Computed values

Crystal & Case & Functional & Remark & net unpaired spin inside the atomic Voronoi polyhedron [electrons] \\
\hline
4H-SiC & defect pair of scandium at the silicon position and an interstitial fluorine atom (Sc$_{Si}$–F$_{i}$), 4H polytype, charge -1, spin 1/2, on the quasi-cubic site of Si, about C1 symmetry, nucleus: Si with 4 C at 1.81 to 1.88 Å, 1.81 Å from the atom with the most spin & PBEsol on HSE06 geometries & this charge is never the stable one & 0.011 \\